baddeleyite-type HfO$_2$, defect pair of indium substituting for hafnium and titanium substituting for hafnium (InHf–TiHf), charge state -1
functional: r2SCAN
remark: such values missed their lab check
O 1s initial-state CLS (binding-energy scale, perfect-crystal reference) of one atom at a distance of 0.7 Å from the defect centre: 0.20 eV
O 1s initial-state CLS (binding-energy scale, perfect-crystal reference) of one atom at a distance of 2.3 Å from the defect centre: 0.01 eV
O 1s binding energy shift from the defect-free crystal in the initial-state approximation, for one atom 2.4 Å from the defect centre (lower value of 2 site types at this distance): -0.22 eV
initial-state O 1s core-level shift (CLS, binding-energy scale) from pristine bulk for one atom in the shell 2.4 Å from the defect center, higher in value of the shell's 2 site classes: 0.07 eV
O 1s binding energy shift from the defect-free crystal in the initial-state approximation, for one atom 2.9 Å from the defect centre (lower value of 2 site types at this distance): -0.39 eV
initial-state O 1s core-level shift (CLS, binding-energy scale) from pristine bulk for one atom in the shell 2.9 Å from the defect center, higher in value of the shell's 2 site classes: -0.25 eV